First-principles data

[r²SCAN on HSE06 geometries] anatase O₂Ti, vanadium-for-Ti substitution, charge -1, spin 1, about C2v symmetry, nucleus: V with 6 O at 1.93 to 2.07 Å, part of the defect and with the most spin (remark: not checked against measurements): quadrupole coupling eQVzz/h of ⁵¹V = 7.36 MHz
[HSE06] 4H-CSi, defect pair of a vanadium-for-Si substitution and a Cl-for-C substitution, 4H polytype, charge -1, spin 3/2, on the hexagonal site of C and the hexagonal site of Si, about Cs symmetry, nucleus: V with 3 C at 1.99 to 2.00 Å and 1 Cl at 2.34 Å, part of the defect and with the most spin (remark: not checked against measurements): quadrupole coupling eQVzz/h of ⁵¹V = 1.26 MHz, field-gradient asymmetry η = 0.74